Calculations on AsH3 adsorbed on (2×1)-reconstructed Si0.5Ge0.5(100) with each dimer atom capped by one H (1.22 nm² supercell) with rev-vdW-DF2//r²SCAN+rVV10 (remark: not checked against measurements; one random arrangement of the alloy) yield an E_ads of the molecule (negative = bound) of -0.21 eV.

Calculations on the reaction [C2H3O2]* + Hf(NO3)4 → NO3* + [C2H3O2]Hf(NO3)3 at a full inhibitor layer of acetic acid (bound by AcOH + OH* → C2H3O2* + H2O; 3.4 per nm²), less one molecule per cell, on a-SiO2 (4.1 OH/nm²) (1.45 nm² supercell, gas pressure 10 Pa) with transition-state theory on HSE06-D3(BJ)//r²SCAN+rVV10 (remark: not checked against measurements; one patch of a glass that a learned potential made; the slab has a lower form; with estimated vibrations) yield a lg(r_net / s⁻¹) per site, competing pathways excluded, T = 150 °C of -15.1, a lg(r_net / s⁻¹) per site, competing pathways excluded, T = 250 °C of -12.8 and a lg(r_net / s⁻¹) per site, competing pathways excluded, T = 350 °C of -11.2.

Calculations on gaseous VO(OMe)⁻ (quartet, anion of: methoxooxovanadium) with PBE0-D3(BJ)//ωB97X-D3(BJ) (remark: the doublet is spin-contaminated, so the true gap may differ much) yield an electronic energy difference E(doublet) − E(quartet) of 0.49 eV.

With transition-state theory on RPBE with r²SCAN+rVV10's prefactor, we obtain for a single Mo adatom at a close-packed step on Mo(110) with Zn in every other edge site (remark: the same calculation in r2SCAN+rVV10 missed its lab check on barriers; the adatom is metastable, as it's lower once it enters or rearranges the surface; the added element's arrangement is assumed; the prefactor is assumed, and may be tenfold off) an exchange rate per path for step descent at 25 °C of 630 s⁻¹, an exchange rate per path for step descent at 100 °C of 51000 s⁻¹, an exchange rate per path for step descent at 250 °C of 7.6e+06 s⁻¹ and an exchange rate per path for step descent at 400 °C of 1.2e+08 s⁻¹.

Calculations on the formation of N(CH3)2* and SiF3* from SiF3N(CH3)2* on (021)-oriented C49-TiSi2 with silicon termination (axis convention a < c < b) with harmonic transition-state theory on optB88-vdW//rev-vdW-DF2 (remark: the same calculation in rev-vdW-DF2 missed its lab check on barriers; DFT didn't follow the whole path) yield a log10 of the forward rate constant in s⁻¹ at 200 °C of 2.8, a log10 of the forward rate constant in s⁻¹ at 300 °C of 4.1, a log10 of the forward rate constant in s⁻¹ at 400 °C of 5.1, a log10 of the reverse reaction rate per site in s⁻¹ at unit coverages and 300 °C of -0.5 and a common logarithm of the reaction probability per molecule striking the surface from the gas at 300 °C of -7.9.

With r2SCAN meta-GGA, we obtain for O bound to the Ta vacancy in TaN (tantalum nitride) in P-62m, hexagonal (minimum-energy V_Ta site, O neighbors: 3 Ta + 6 N, incl. E_f(V_Ta), μ_O from O2(g), μ_Ta from elemental Ta) (remark: not checked against measurements) a solution energy without ZPE correction of 0.56 eV and a zero-point-corrected energy of solution ΔE_sol of 0.62 eV.

Calculations on a peroxo species hosting self-trapped holes (charge state +2) in amorphous In-Ga-Zn-O (cation composition 2:1:2) (mean over sites at the VBM, electron chemical potential at the CBM, referenced to the defect-free host film) with r2SCAN meta-GGA (remark: a learned potential made the glass; not checked against measurements, and a related check on crystals missed) yield a defect formation energy E^f[X^q] for q = +2 of 2.64 eV.

With r2SCAN meta-GGA, we obtain for substitutional In on the Zn site at the (111) intrinsic stacking fault in ZnTe (zinc telluride) in F-43m, cubic (net charge +1 e) a Bader charge on In at the site closest to the fault plane of 0.85 e, a distance between indium and its closest atom, for In on the site nearest the fault plane of 2.799 angstrom, a net atomic charge of In from Bader analysis, far from the fault of 0.84 e and a distance between In and its closest neighboring atom, far from the fault of 2.797 angstrom.

With B3LYP-D4/C-PCM, we obtain for the first transition state in the aqueous cleavage of the Si-O bond of Si(OH)3-OB(OH)2 (a cluster model of borosilicate glass) by HF2⁻ (3 further explicit waters, etchant at 1 mol/L, associative path; at this point: Si-F forms) a distance between the central Si and the leaving O of 1.659 angstrom, an abs(ν_imag) of 159 1/cm, a Si···F distance for the bond being formed of 2.184 angstrom and an angle of the bond being formed to the leaving-group bond of 176 degrees.

With rev-vdW-DF2 with HSE06 band edges, we obtain for an Ag interstitial defect (Ag_i) in rutile tin dioxide in P42/mnm, tetragonal (each chemical potential set to the energy per atom of the pure element) (remark: a lower state may be missing; not checked against measurements) a formation energy with the Fermi level at midgap of 3.10 eV and a preferred defect charge q with the electron chemical potential at mid-gap of 1 e.

Calculations on complex of one Al atom on an Re site and one Re vacancy in AlRe2 in I4/mmm, tetragonal with DFT (PBEsol) (remark: not checked against measurements) yield a pair binding energy (isolated defects minus complex) for Re vacancy and Al on Re's site of 1.00 eV.

Calculations on *RhF6 + *Al → *RhF5 + *AlF on Rh(111) with harmonic transition-state theory on RPBE//rev-vdW-DF2 (remark: the barrier may be too low, as DFT didn't follow the whole path; a lower minimum lies just before the saddle) yield a log10 of the forward rate constant in site⁻¹ s⁻¹ at 200 °C and unit coverages of 8.5, a log10 of the forward rate constant in site⁻¹ s⁻¹ at 300 °C and unit coverages of 9.3 and a log10 of the forward rate constant in site⁻¹ s⁻¹ at 400 °C and unit coverages of 9.8.

Calculations on a Ga atom (with a share of the trapped electrons; neighbours O at 1.89, 1.90 and 1.95 Å; nearest metal Zn at 2.42 Å; 1.75 Å from the defect) at an O vacancy (charge 0; the missing O was bonded to 1 In, 1 Ga and 1 Zn; nearest metals Zn at 1.7 Å, Ga at 1.7 Å, In at 2.5 Å, Ga at 2.6 Å and In at 2.9 Å) in amorphous-phase InGaZnO4 with LAK ΔSCF on r²SCAN geometries (remark: not checked against measurements; a learned potential made the glass; includes a lasting rearrangement of the glass) yield a Ga 2p core-level shift (CLS) from the mean Ga binding energy in the pristine film of -0.96 eV.

With r²SCAN-D4//ωB97X-D3(BJ), we obtain for the electron-attachment-induced cleavage of vapor-phase CFBr3 into neutral CBr3 and the atomic fluorine anion (remark: not checked against measurements) a thermochemical onset at 0 K of 1.03 eV.

Calculations on the Cl-loss channel forming Pt(CO)2⁻ in DEA to gaseous PtCl(CO)2 with B2GP-PLYP-D3(BJ)//ωB97X-D3(BJ) (remark: not checked against measurements) yield a thermochemical onset at 0 K of 1.04 eV.

With PBE0-D3(BJ)//ωB97X-D3(BJ), we obtain for gaseous Ti(OH) (name: hydroxotitanium) (remark: the doublet is spin-contaminated, so the true gap may differ much; a ground state's spin is unsure) an electronic energy difference E(doublet) − E(quartet) of 0.32 eV.